First-principles data

* indium gallium antimonide (InGaSb2) (space group P3m1, #156), (11-20) slab, thickness t = 6.7 Å: HSEsol ionization energy 5.35 eV
* Al5P2As3 (space group Cm, #8), (010) slab, thickness t = 4.0 Å: HSE03 ionization energy 6.14 eV
* BiCuSeO (space group P4/nmm, #129), (100) slab, thickness t = 3.9 Å: GGA-PBEsol ionization energy 3.87 eV
* magnesium oxide (MgO), (001)-oriented film, ≈8-Å-thick layer: r2SCAN meta-GGA ionization energy 5.45 eV